{"compound": "the reaction SiCl3CH3* → CH3* + SiCl3* on Ni(111)", "method": "harmonic transition-state theory on rev-vdW-DF2", "remark": "this method missed its lab check on barriers; the path may rise further; only an estimate, as no saddle converged; further bonds break past the saddle", "200 °C forward rate constant, log10(k/s⁻¹)": 8.3, "300 °C forward rate constant, log10(k/s⁻¹)": 8.9, "400 °C forward rate constant, log10(k/s⁻¹)": 9.3, "log10(k_rev/s⁻¹) at 300 °C, per site at unit coverages": 2.6, "log10 of the reaction probability per incident gas molecule at 300 °C": -3.2}
{"compound": "dissociation of adsorbed SiBr2N(CH3)2 into adsorbed N(CH3)2 and SiBr2 on the Si-terminated (112) surface of tetragonal MoSi2", "method": "harmonic transition-state theory on r2SCAN+rVV10//rev-vdW-DF2", "remark": "the same calculation in rev-vdW-DF2 missed its lab check on barriers", "200 °C forward rate constant, log10(k/s⁻¹)": 9.7, "300 °C forward rate constant, log10(k/s⁻¹)": 10.3, "400 °C forward rate constant, log10(k/s⁻¹)": 10.8, "log10(k_rev/s⁻¹) at 300 °C, per site at unit coverages": 9.8}
{"compound": "reaction Rh(cod)(Cp)* + O* → Rh(cod)* + cyclo[CH(O)CHCHCHCH]* on Rh(111)", "system": "cod: 1,5-cyclooctadiene", "method": "harmonic transition-state theory on RPBE//rev-vdW-DF2", "remark": "only an estimate, as no saddle converged", "log10 of the forward rate coefficient in s⁻¹ per surface site at 200 °C, for unit coverages of the reactants": 5.2, "log10 of the forward rate coefficient in s⁻¹ per surface site at 300 °C, for unit coverages of the reactants": 6.6, "log10 of the forward rate coefficient in s⁻¹ per surface site at 400 °C, for unit coverages of the reactants": 7.5, "log10(k_rev/s⁻¹) at 300 °C, per site at unit coverages": 2.7}
{"compound": "scission of surface-bound CHOH into surface-bound CH and OH on Ru(0001)", "method": "harmonic transition-state theory on RPBE//rev-vdW-DF2", "200 °C forward rate constant, log10(k/s⁻¹)": 10.3, "300 °C forward rate constant, log10(k/s⁻¹)": 10.8, "400 °C forward rate constant, log10(k/s⁻¹)": 11.3, "log10(k_rev/s⁻¹) at 300 °C, per site at unit coverages": 0.4}